DFT results

When the neutral Vac_Ag defect (next to 9 Ag and 3 Cu) in Ag3 Cu2 [R-3m] (35-atom cell, Ag-rich) is calculated with r2SCAN+rVV10, the energy of formation is 0.93 eV.
We ran HSE06 on the La1 Zn4(110) surface [Cmcm] (5.3 Å film) (remark: doubtful) and found that its DOS within ~0.2 eV of EF is 0.427 states/eV per atom.
We ran r2SCAN on the Mo1 O6 Si2(001) surface [C2/c] (7.3 Å film) and found that its surface energy σ is 2.11 J/m2.
We ran r2SCAN on Nb substituting for Zr in Ca3ZrPd4 [P4/mmm] (1 in 4) and found that its cell parameter a is 3.425 angstrom, its lattice parameter c is 14.26 angstrom, its mean dopant–neighbour distance over the 8 closest atoms is 2.750 angstrom and its per-atom volume change ΔV/V0 is -0.579 %.